DFT results

Within r2SCAN meta-GGA, Al₄InCuS₈ (space group R3m, #160) (remark: signs depend on the cell's orientation) is found to have an ions' part of the Pockels coefficient (r22) of -0.18 pm/V, an ions' part of the Pockels coefficient (r51) of 0.01 pm/V, an ions' part of the Pockels coefficient (r33) of -0.27 pm/V and an ions' part of the Pockels coefficient (r13) of 0.31 pm/V. Within r2SCAN meta-GGA, Mg2Sn3O8 (space group C2/m) is found to have a rms displacement along one axis at 298 K (Mg) of 0.081 Å, a rms displacement along one axis at 298 K (Sn) of 0.065 Å and a rms displacement along one axis at 298 K (O) of 0.077 Å. AlGa₃N₄ (space group Cm, #8) (for T = 300 K) was studied in r2SCAN meta-GGA, where its frequency below which heat is carried (50%) equals 90 cm-1 and its frequency below which heat is carried (90%) equals 185 cm-1. Within r2SCAN+U and HSE06, Ba₂CoSe₂O₆Cl₂ (space group Pnnm, #58) is found to have a highest polar longitudinal frequency of 844 cm-1. Within r2SCAN with spin–orbit coupling, electrons in Sr(NH2)2 (space group I41/amd) is found to have a Seebeck coefficient at 900 K (doping 1e+18 per cm³) of -541 μV/K, a Seebeck coefficient at 900 K (doping 1e+19 per cm³) of -344 μV/K and a Seebeck coefficient at 900 K (doping 1e+20 per cm³) of -162 μV/K. copper germanium sulfide (space group Cmc2₁, #36) was studied in r2SCAN meta-GGA, where its highest phonon frequency equals 421 cm-1, its highest longitudinal phonon frequency at gamma equals 418 cm-1, its mean phonon frequency equals 208 cm-1, its Debye temperature of the mean phonon frequency equals 398 K, its widest phonon gap equals 61 cm-1 and its zero point energy equals 38.6 meV/atom. Experimentally, Cu2GeS3 (Cc) has a Debye temperature of 254 K (300 K). The In 3d5/2 core level of indium monosulfide (space group Pnnm, #58) was studied in HSE06 hybrid DFT, where its binding energy from the valence band top equals 441.03 eV. Within r2SCAN meta-GGA, Sr₂LiSiO₄F (space group P2₁/m, #11) is found to have an electronic permittivity of 2.89, an ionic permittivity of 11.9, a refractive index of 1.70, a birefringence of 0.035, a reflectance below the gap of 0.067 and an electronic polarisability of 10.4 Å³ per formula unit.